Within r2SCAN meta-GGA, the F_{O}-Vac_{O} associate in cubic Y2O3 (net charge +1 e) (remark: such values missed their lab check, which had only other elements) is found to have an Y 3d initial-state CLS (binding-energy scale, perfect-crystal reference) of one atom at a distance of 1.7 Å from the defect centre of 0.57 eV, an Y 3d initial-state CLS (binding-energy scale, perfect-crystal reference) of one atom at a distance of 3.0 Å from the defect centre of 0.29 eV, an initial-state Y 3d core-level binding-energy shift relative to the perfect crystal (single atom 3.1 Å from the defect center, lower value of the 2 inequivalent sites at that distance) of 0.21 eV, an yttrium 3d initial-state chemical shift in binding energy, referenced to the perfect lattice and averaged over the 2 atoms in the higher-valued of 2 distinct sets lying 3.1 Å from the centre of the defect of 0.53 eV, an initial-state Y 3d core-level binding-energy shift relative to the perfect crystal (single atom 3.8 Å from the defect center, lower value of the 2 inequivalent sites at that distance) of 0.29 eV and an initial-state Y 3d core-level shift (CLS, binding-energy scale) from pristine bulk for one atom in the shell 3.8 Å from the defect center, higher in value of the shell's 2 site classes of 0.43 eV.